Simulation summary

According to vdW-DF-C09, Ta$_6$CN$_5$ [Amm2, no. 38] (remark: doubtful: it includes the strain energy of another functional's geometry) has a ΔH$_{mix}$ relative to TaN (P$\bar{6}$2m) and TaC (P$\bar{6}$2m) of -51.59 meV per atom.